According to PET-OMAD-S (machine-learned potential), Ti<sub>2</sub>Ge (I4/mmm) has an E<sub>f</sub> of -0.53 eV atom⁻¹.